{"formula": "SnGe2SiO8", "sg": "Pm", "xc": "PBEsol", "shortest Si–neighbor distance in the first coordination shell [Å]": 1.770, "distance from silicon to the furthest atom in its first coordination sphere [Å]": 1.863}